Calculated properties

Compound & System & Theory & Remark & ¹⁷O quadrupolar coupling constant C_Q [MHz] \\
\hline
non-crystalline InGaZnO4 formed by cooling at 3 kelvin per picosecond & O atom (bonded to 2 In and 1 Ga at 1.82 to 2.21 Å), defect-free, melt-quenched sample 2 & LAK on r²SCAN geometries & such values missed their lab check; a learned potential made the glass & 4.35 \\